DFT results

hexagonal ScFe₆Sn₆ [P6/mmm, hexagonal], Sc and Sn on each other's sites, charge: 0 / DFT (r2SCAN) / formation energy of a close antisite pair 1.72 eV
rhombohedral AgBS₂ [R3c, rhombohedral], Ag and B on each other's sites, charge: 0 / DFT (r2SCAN) / formation energy of a close antisite pair 2.55 eV
trigonal TaWMn₄ [P-3m1, trigonal], Ta and W on each other's sites, charge: 0 / DFT (r2SCAN) / formation energy of a close antisite pair -0.08 eV
orthorhombic WCoP [Pnma, orthorhombic], Co and W on each other's sites, charge: 0 / DFT (r2SCAN) / formation energy of a close antisite pair 1.79 eV
cubic Fe₇Ni [Im-3m, cubic], Fe and Ni on each other's sites, charge: 0 / DFT (r2SCAN) / formation energy of a close antisite pair 0.02 eV
antiperovskite Sr₃GeO [Pnma, orthorhombic], Ge and Sr on each other's sites, charge: 0 / r2SCAN+rVV10 / formation energy of a close antisite pair 6.95 eV
ZnMn2S4 [Fd-3m], Mn and Zn on each other's sites, charge: 0 / DFT (r2SCAN) / formation energy of a close antisite pair 0.60 eV
orthorhombic CaMgGeO₄ [Pnma, orthorhombic], Ca and Mg on each other's sites, charge: 0 / DFT (r2SCAN) / formation energy of a close antisite pair 0.79 eV
delafossite silver indium oxide, Ag and In on each other's sites, charge: 0 / DFT (r2SCAN) / formation energy of a close antisite pair 3.83 eV
orthorhombic ZrCrSi₂ [Pbam, orthorhombic], Cr and Si on each other's sites, charge: 0 / DFT (r2SCAN) / formation energy of a close antisite pair 2.01 eV
perovskite lanthanum lutetium oxide, La and Lu on each other's sites, charge: 0 / DFT (r2SCAN) / formation energy of a close antisite pair 1.68 eV
rhombohedral Ag₃NSeO₃ [R3c, rhombohedral], N and O on each other's sites, charge: 0 / DFT (r2SCAN) / formation energy of a close antisite pair 0.62 eV